DFT results

At the PBE+D3(BJ) level, a nanosheet of h-gallium(II) telluride (3-layer stack) shows a cleaving energy of 0.32 J/m².